DFT results

Task: estimate the GGA-PBEsol result for the (110) facet of tetragonal TaNbC₂ [P4/mmm, no. 123] (8.9 Å film).
Answer: electron work function 3.60 eV